PET-OMAD-S (machine-learned potential) run on wurtzite cadmium telluride, (10-10) surface plane, 7.9 Å thick finished: surface energy = 0.22 J m-2